{"compound": "intermediate minimum on the potential energy surface for the gas-phase ligand exchange MoO₂F₂ + AlH₃ → MoH(O)₂F + AlH₂F", "system": "spin singlet, original and newly formed bonds coexisting", "method": "PW6B95-D3(BJ)//ωB97X-D3(BJ)", "remark": "not checked against measurements", "enthalpy at 298 K relative to the separated reactants [kJ/mol]": -129.9}
{"compound": "product complex of the gas-phase ligand exchange Pt(acac)2 + BH3 → PtH(acac) + BH2OC(CH3)(CHC(CH3)(O))", "system": "singlet; acac: acetylacetonate", "method": "r²SCAN-D4//ωB97X-D3(BJ)", "remark": "not checked against measurements", "enthalpy at 298 K relative to the separated reactants [kJ/mol]": -149.2}